pristine Si(100) in the p(2×2) asymmetric-dimer structure, band of the rock of CH3 bonded to N (mixed with the rock of CH3 bonded to C; rock of CH2 bonded to C and N; the higher in wavenumber of 2 such; 3 modes per cell) at the reacting site after the step Hf(NEtMe)4 → Hf(NEtMe)3* + NEtMe*, 1.2 nm² per periodic cell by r2SCAN+rVV10 (remark: the product may have lower forms) → harmonic wavenumber of the band's lowest mode 1204 cm-1, harmonic wavenumber of the band's highest mode 1237 cm-1, harmonic wavenumber (as seen by a field normal to the surface) 1234 cm-1, harmonic wavenumber (as seen by a field parallel to the surface) 1220 cm-1
bare m-HfO2(-111) with adsorbed RuO4, intact molecule, surface coverage 0.76 nm^-2 by r2SCAN+rVV10 (remark: the gap nearly closes, so it's sensitive to the cell and method) → net Bader charge on the adsorbate -0.26 e, vacuum level shift on adsorption -0.05 eV
dissociation of GeH2F into GeHF and H in the gas phase by r2SCAN-D4//ωB97X-D3(BJ) (remark: not checked against measurements) → bond dissociation energy at 0 K 1.99 eV
Mo(110) (clean surface), reaction MoCl5 → MoCl4* + Cl* at a full inhibitor layer of diethyl disulfide (bound by Et2S2 → 2 C2H5S*; 2.6 per nm²), 1.54 nm² supercell, gas pressure 10 Pa by transition-state theory on rev-vdW-DF2//r2SCAN+rVV10 (remark: not checked against measurements; an upper limit; the inhibitors move aside, over an unknown barrier; with estimated vibrations) → log10 of the reaction probability per collision (400 °C) 0.0
Co_i in a-SiCN:H ([H] = 39 at.%), charge state 0, averaged over the lowest-energy site in each cell by DD-PBE0 on r2SCAN geometries (remark: not checked against measurements; the glass is a bond-switching model; this method may prefer other sites) → solution energy (against a free Co atom) -1.49 eV
glassy InGaZnO4, O atom (bonded to 4 Zn at 1.90 to 2.04 Å), pristine, quenched model 2 by HSE06 on r2SCAN geometries (remark: such values missed their lab check; a learned potential made the glass) → quadrupole coupling C_Q of ¹⁷O 2.42 MHz
gaseous Zr(MeCp)2Me, name: methylbis(methylcyclopentadienyl)zirconium by binary-encounter-Bethe (BEB) theory on Hartree-Fock orbitals with an ωB97M-V threshold (remark: not checked against measurements; Hartree-Fock's electronic state may differ from DFT's) → total electron-impact ionization cross section at 8 eV 0.641 Å², total electron-impact ionization cross section at 10 eV 1.91 Å², total electron-impact ionization cross section at 12 eV 4.02 Å², total electron-impact ionization cross section at 15 eV 7.30 Å², total electron-impact ionization cross section at 20 eV 14.5 Å², total electron-impact ionization cross section at 30 eV 25.0 Å²
near-interfacial V_O defect containing 2 added F atoms, a-Al2O3 on a-In3GaZn2O8, d_int = 0.4 Å (in a-Al2O3, from interface #1) by r2SCAN (remark: one site in one model; a lower structure may be missing; not checked against measurements) → binding energy (positive if bound) relative to 2 separate atoms of interstitial F 4.8 Å into the amorphous Al2O3 (Fermi level at the VBM of amorphous In3GaZn2O8) 1.06 eV, binding energy (positive if bound) relative to 2 separate atoms of interstitial F 4.8 Å into the amorphous Al2O3 (Fermi level at mid-gap of amorphous In3GaZn2O8) 1.06 eV, binding energy (positive if bound) relative to 2 separate atoms of interstitial F 4.8 Å into the amorphous Al2O3 (Fermi level at the CBM of amorphous In3GaZn2O8) 1.06 eV
TaN (P-6m2, no. 187), Cl randomly substituted for N, N-site fraction 24%, overall site fraction 11.8/100 by r2SCAN on PBEsol geometries (remark: the lattice partly rebuilt itself on relaxing; a cell changed shape, which a film might not allow; not fully relaxed) → rough share of the projected density of states at the Fermi level (on Ta) 92 %, rough share of the projected density of states at the Fermi level (on N) 6 %, rough share of the projected density of states at the Fermi level (on Cl) 2 %
monoclinic (P21/c) ZrO2 with Ca on 3.12% of the cation sites and compensating vacancies on 1.56% of the O sites, clamped to the polar phase's (001) plane at 0% biaxial strain, in its own lowest orientation, one quasi-random Zr31CaO63 cell by r2SCAN+rVV10 (remark: not checked against measurements) → energy relative to the polar Pca21 film -24.1 meV per formula unit
4H-SiC, pair made of O substituting for C and B substituting for Si (OC–BSi), most stable configuration of each charge state by r2SCAN (remark: not checked against measurements) → lowest principal value of the elastic dipole (positive if it expands the crystal) (charge +1, Fermi level at the valence band top) -18.0 eV, middle principal value of the elastic dipole (positive if it expands the crystal) (charge +1, Fermi level at the valence band top) -12.5 eV, highest principal value of the elastic dipole (positive if it expands the crystal) (charge +1, Fermi level at the valence band top) 3.2 eV
interstitial F in amorphous Ga2O3, at a site where it rests at charge -1 as a fluoride ion, with F bonded to Ga at 2.03 Å, Ga at 2.08 Å, Fermi level at the conduction band minimum, against ½F2 by HISS (remark: a learned potential made the glass; not checked against measurements; one site in one model) → formation energy (charge -1) -4.07 eV
wurtzite ZnO (P63mc), F on O's site next to N on O's site, charge +1, spin 1/2, about Cs symmetry, nucleus: O with 4 Zn at 1.93 to 1.98 Å, 3.21 Å from the atom with the most spin, mean of 2 alike by DD-PBE0 on HSE06 geometries → isotropic ¹⁷O hyperfine coupling a -1.39 MHz, axial ¹⁷O hyperfine coupling b (A∥ = a + 2b) -1.80 MHz, quadrupole coupling eQVzz/h of ¹⁷O -0.56 MHz, net spin on the atom (in its Voronoi cell) 0.008 electrons
(101) surface of α-cristobalite SiO2 with a single-silanol density of 4.9 nm⁻², F atom (bonded to Sn; accepting an H bond from O; one of 2 alike) of intact adsorbed SnF4, 0.61 nm⁻² coverage by r2SCAN+rVV10 → bond length F-Sn 1.93 Å, hydrogen-bond length from H to its acceptor (accepted from O) 1.70 Å, height above the adsorbate-free surface's top heavy atom 1.1 Å
adsorbed SiH3SiHSiH3 on tetragonal MoSi2(112) (Si termination, 19.4 Mo/nm² preadsorbed), slab cell with a surface area of 1.24 nm² by rev-vdW-DF2 (remark: this method missed its lab check on clean surfaces; the surface itself rearranges; a bond is so stretched that an adsorbate may be little more than its pieces; the layer rearranges into a lower form than its reference; an adsorbed state may be short-lived) → formation energy (against SiH4(g) and H2(g)) -5.12 eV, change in adsorption energy from the clean surface (positive if weaker) -4.04 eV
amorphous Cu50Ta50 with one Ta atom replaced by Ru, site-averaged by PBEsol on r2SCAN geometries (remark: not checked against measurements; a learned potential made the glass; only 2 sites gave a value; sites were chosen for an easy hop of the host's atom) → binding energy to a neighbouring Ta vacancy (positive if they attract) -0.49 eV, barrier to hop into a neighbouring Ta vacancy 0.90 eV
NH adsorbed on the Ru(10-15) surface by optB88-vdW//rev-vdW-DF2 (remark: the same calculation in rev-vdW-DF2 missed its lab check) → formation energy (against NH3(g) and H2(g)) -0.66 eV
Ca-doped rutile TiO2 with 1 Ca replacing Ti and 1 O vacancy per 8 formula units, lowest-energy ordering found, stress-free Cm structure, ideal rutile setting with a ≤ b, clamped single-domain response at 0 K by r2SCAN+rVV10 with PBEsol's Born charges and ε∞ (remark: this method missed its lab check; undoped rutile TiO2 comes out much too soft) → permittivity between fields of ±1 MV/cm (along c) 33.0, polarization induced by 1 MV/cm (along c, in the stiffer sense) 2.82 μC/cm², energy density stored at 1 MV/cm (along c, in the stiffer sense) 1.40 J/cm³, polarization induced by 1 MV/cm (along c, in the softer sense) 2.84 μC/cm², energy density stored at 1 MV/cm (along c, in the softer sense) 1.41 J/cm³
bond cleavage in SiH4* giving SiH3* + H* on Si-terminated C54-TiSi2(111) after preadsorption of 10.3 Cl atoms nm⁻², slab cell with a surface area of 1.36 nm² by rev-vdW-DF2 (remark: this method missed its lab check on clean surfaces' barriers; the surface itself rearranges; the layer rearranges into a lower form than its reference; an adsorbed state may be short-lived; the layer has a lower arrangement that the search missed; counts from the reactant's rearranged layer; the top may be too high, as its layer is in a higher form than the reactant's; may include a further rebuilding of the surface) → reverse activation barrier from the separately adsorbed products 0.79 eV
AbA CaC AbA-stacked MoS2/WS2/MoS2 heterotrilayer, stacking notation starts at the bottom, capitals mark anions, common in-plane lattice imposed on the layers by LDA (remark: not checked against measurements; the LDA lacks long-range dispersion) → interlayer binding energy (per interface) 12.39 meV/Å²
SiIOCH(CH2N(CH3)2)(CH3)* + I* formation from SiI2OCH(CH2N(CH3)2)(CH3)* on (111)-oriented, Ni/Si-terminated NiSi by rev-vdW-DF2 → Si-I distance in the transition state (breaking bond) 3.70 Å, magnitude of the transition state's imaginary frequency (rigid slab) 19 cm-1, net Bader charge on the adsorbate in the transition state -0.28 e, zero-point correction to the forward barrier -0.02 eV
Cu(111) (clean surface), reaction HfCp(NMe2)3 → C11H22HfN3* + H* (by C-H scission; HfCp(NMe2)3 = (cyclopentadienyl)tris(dimethylamido)hafnium) at a full inhibitor layer of diethyl sulfide (bound by Et2S → C4H9S* + ½ H2; 2.7 per nm²), in-plane cell area 1.48 nm² by rev-vdW-DF2//r2SCAN+rVV10 (remark: not checked against measurements; an unconfirmed saddle) → transition-state energy (relative to the separated reactants) 0.80 eV, activation barrier (from the adsorbed state) 1.45 eV, shift of the transition-state energy by the inhibitor (inhibited less uninhibited surface, each at its best site) 1.15 eV
the gas-phase dissociation CrO2Me2 → CrO2Me + CH3 by r2SCAN-D4//ωB97X-D3(BJ) (remark: not checked against measurements; the double hybrid and the other functionals disagree) → bond dissociation energy at 0 K 2.43 eV
rutile-structured TiO2 with Ti-site co-substitution of 1 Al and 1 Ta per 8-f.u. supercell, most stable configuration found, (001)-oriented film, +2% in-plane biaxial strain, Cm symmetry by PBEsol (remark: not checked against measurements) → lowest zone-center optical phonon (24-atom cell, no LO-TO splitting) 22 cm-1, highest zone-center optical phonon (24-atom cell, no LO-TO splitting) 810 cm-1
monoclinic (P21/c) ZrO2 with Y on 12.5% of the cation sites and compensating vacancies on 3.12% of the O sites, with the dopants clustered on neighbouring sites, stress-free, Zr28Y4O62 cell by PBEsol (remark: not checked against measurements) → calculated band gap (counting any defect levels) 3.60 eV
V-doped antipolar o-Hf0.5Zr0.5O2 (Pbca) with 12.5% V and 3.12% compensating vacancies, both as fractions of the cation sites, zero stress, one Zr14Hf13V4O64 special quasirandom structure (SQS) by r2SCAN+rVV10 (remark: not checked against measurements) → shortest edge of the pseudocubic cell 4.958 Å, middle edge of the pseudocubic cell 5.057 Å, longest edge of the pseudocubic cell 5.214 Å
Si-Ge bond rupture by the OH⁻ anion in aqueous media for the native-oxide-capped SiGe cluster model Si(OSiH3)2(GeH3)-GeH3, 3 additional explicit water molecules, 1 M etchant, associative mechanism by ωB97M-V/SMD//B3LYP-D4 (remark: this method missed its lab check; the change with temperature is unreliable; ωB97M-V's barriers for Ge and SiGe are far above those from measured etch rates) → Gibbs energy barrier at 80 °C (largest rise from the reactants or any minimum reached first) 47.7 kJ/mol, log10 of the Eyring rate per bond in s⁻¹ (80 °C, 1 mol/L of etchant) 5.8
gas-phase dissociation SbMe2 → SbMe + CH3 by B2GP-PLYP-D3(BJ)//ωB97X-D3(BJ) (remark: not checked against measurements) → bond dissociation energy at 0 K 2.21 eV
clean TiN(100) surface, reaction Ru(PhEt)(Et-chd) → Ru(PhEt)* + Et-chd* (Ru(PhEt)(Et-chd) = (1-ethyl-1,4-cyclohexadiene)(ethylbenzene)ruthenium) at a full inhibitor layer of aniline (bound by aniline → C6H6N* + ½ H2; 4.5 per nm²), in-plane cell area 1.78 nm² by rev-vdW-DF2//r2SCAN+rVV10 (remark: not checked against measurements; a structure isn't fully relaxed; a surface atom is drawn up, over an unknown barrier; from a constrained structure, not a true saddle; its electronic state is in doubt) → transition-state energy (relative to the separated reactants) 5.74 eV, activation barrier (from the adsorbed state) 6.26 eV, shift of the transition-state energy by the inhibitor (inhibited less uninhibited surface, each at its best site) 5.35 eV
RP-type layered perovskite Sr4Ti3O10, +0.5% biaxially strained (001) film, I4/mmm structure, axes as in the high-symmetry RP parent cell, a ≤ b by r2SCAN+rVV10 (remark: not checked against measurements; functionals disagree on whether it's polar) → ionic polarization from formal charges 0.0 μC/cm²
nitrogen-on-oxygen substitutional defect in amorphous indium-gallium-zinc oxide (In:Ga:Zn molar ratio of 2:2:1), at an O site with original bond lengths of 1.85 and 1.86 Å (Ga–O) and 2.25 Å (In–O) by HSE06 (remark: a learned potential made the glass; not checked against measurements, and a related check on crystals missed; one site in one model) → transition level above valence band (+1/-1) 1.59 eV
wurtzite Al0.75Sc0.25N alloyed with In at 12.5% of the cation sites, zero stress, one Al30Sc12In6N48 special quasirandom structure (SQS) by r2SCAN (remark: the same calculation in r2SCAN+rVV10 missed its lab check) → optical permittivity perpendicular to c 5.04, optical permittivity along c 5.26